Calculations on ScTaO4 [I-4m2] with PBE yield a calculated band gap E_g of 2.71 eV.
Calculations on rhombohedral SnSiGe2 [R3m] (biaxially strained by +3% in the (0001) plane, cell otherwise fixed) with LDA yield a calculated band gap E_g of 0.00 eV.
Calculations on HfZr2S6 [P-3m1] (+1.5% shear strain between [1-100] and [11-20]) with HSE06@PBE yield a calculated band gap E_g of 1.83 eV.
Calculations on orthorhombic YScAlN3 [Imm2] with PW91 yield a calculated band gap E_g of 0.52 eV.